Calculated properties

PBE run on Ti3Hf2C2N3 (Imm2) finished: ΔE_f = -1.41 eV/atom
PBEsol run on PrSc3B4O12 (R32) finished: ΔE_f = -3.10 eV/atom
LAK run on hexagonal FeTe, initial structure: Pnma (remark: doubtful: it includes the strain energy of another functional's geometry) finished: ΔE_f = 0.44 eV/atom
LDA run on MoAs (P63/mmc) finished: ΔE_f = -0.27 eV/atom